First-principles data

crystal; symmetry; case; theory; remark; result
Cl-covered Si0.5Ge0.5(001)-2×1, strained to the lattice of Si (−2.0%); -; "reaction H2(g) + Cl* → H* + HCl(g) (exchange with a surface group; the two bonds swap partners) at a surface Si atom, 2.36 nm² cell"; r²SCAN+rVV10; "not checked against measurements; one random arrangement of the alloy"; "activation barrier from the adsorbed state 1.95 eV; transition-state energy relative to the separated reactants 1.92 eV; reverse activation energy from the adsorbed products 1.33 eV"
bulk InF3; R-3c; etch reaction InF3(s) + Hacac(g) → InF2(acac)(g) + HF(g); ωB97M-V//r²SCAN+rVV10; only r2SCAN+rVV10 has a lab check's verdict; energy change of the overall reaction per etched atom 2.51 eV